Simulation summary

We ran DFT (LDA) on niobium titanium oxide (NbTiO4) in P4/mmm, tetragonal (+1.6% uniaxial strain along [001], other dimensions held) and found that its net magnetic moment μ is 0.16 μB per atom.
When lead titanium zirconium oxide (PbTi2ZrO6) in P4/mmm, tetragonal is calculated with DFT-PBEsol, the net magnetic moment μ is 0.12 μB per atom.
When lead nickel tungsten oxide (Pb2NiWO6) in I4/m, tetragonal is calculated with DFT-PBE, the net magnetic moment μ is 0.20 μB per atom.
When VPtTe4 in P2/m (+1% biaxial strain in the (001) plane) is calculated with PBE+D3(BJ), the net magnetic moment μ is 0.27 μB per atom.
We ran DFT (LDA) on a sheet of chromium aluminum bromide (CrAlBr6) and found that its net magnetic moment μ is 0.38 μB per atom.
When TaRuCoNi intermetallic in F-43m, cubic is calculated with DFT (LDA), the net magnetic moment μ is 0.46 μB per atom.
When Fe2CoPd in Cmcm is calculated with DFT-PBEsol, the net magnetic moment μ is 1.83 μB per atom.
When Y5Ni2Sb in I4/mcm is calculated with DFT-PBE, the net magnetic moment μ is 0.00 μB per atom.
When Zn2V2Nb2O9 in P-3c1 is calculated with DFT-r2SCAN, the net magnetic moment μ is 0.00 μB per atom.
We ran DFT-PBE on manganese selenide (MnSe2) in Fd-3m, cubic and found that its net magnetic moment μ is 0.97 μB per atom. In the lab, MnSe2 (P-3m1) shows a saturation moment per atom of 1.3 μB (monolayer, film, approximate, MBE-grown on GaSe-seeded GaAs).
We ran DFT (LDA) on MnTi2SnO6 in R3 (+1% biaxial strain in the (0001) plane) and found that its net magnetic moment μ is 0.50 μB per atom.
We ran DFT-PBEsol on CoPt2Cu2 intermetallic in R3m, rhombohedral (+3% uniaxial strain along [11-20], other dimensions held) and found that its net magnetic moment μ is 0.40 μB per atom.
When Ag2Ni3SbO8 in R-3m, rhombohedral (at 8 GPa) is calculated with DFT (LDA), the net magnetic moment μ is 0.21 μB per atom.
When R-phase BiFeO3 is calculated with DFT-PBE (remark: not the ground state), the net magnetic moment μ is 0.76 μB per atom. When BiFeO3 (perovskite) is measured, the saturation moment per atom is 0.01 μB (in a saturating field, 5 K, weak ferromagnetism of canted antiferromagnet, epitaxial film, SQUID magnetometry).
We ran TPSS on barium titanium ruthenium oxide (Ba2TiRuO6) in P4/mmm, tetragonal (-1.5% biaxial strain in the (001) plane) (remark: doubtful) and found that its net magnetic moment μ is 0.11 μB per atom.
We ran PBE+U on Eu4Rh7As6 in Im-3m and found that its net magnetic moment μ is 1.62 μB per atom.